{"compound": "substitutional Ga on the Si site near the a-SiO2/a-InGaZnO4 interface, model 2", "system": "4-coordinated site (all O) in amorphous SiO2, 0.6 Å away from interface 1", "method": "HSE06 hybrid DFT", "remark": "one site in one model; this method missed its lab check", "vertical charge transition level above the VBM of amorphous InGaZnO4 (charge 0 → -1) [eV]": 2.38, "E(q = -1, geometry of q = 0) − E(q = -1, relaxed geometry) [eV]": 1.47, "configuration coordinate displacement ΔQ for the 0/-1 transition [amu^½ Å]": 4.2}